At the r²SCAN on HSE06 geometries level, the Ti_Al–C_N complex in AlN (charge -1, spin 1/2, about Cs symmetry, nucleus: Al with 4 N at 1.85 to 1.91 Å, 3.14 Å from the atom with the most spin, mean of 2 alike) shows a ²⁷Al C_Q of -3.65 MHz and a spin density integrated over the atom's Voronoi cell of 0.012 electrons.
According to r²SCAN on HSE06 geometries, the F_O–F_O complex in theta-Al2O3 (charge -1, spin 1/2, on the O site with 3 Al at a mean 1.83 Å and the O site with 3 Al at a mean 1.79 Å, about C1 symmetry, nucleus: Al with 3 O at 1.79 to 1.85 Å and 1 Al at 2.46 Å, 2.46 Å from the atom with the most spin) has a ²⁷Al C_Q of 12.4 MHz and a spin density integrated over the atom's Voronoi cell of 0.153 electrons.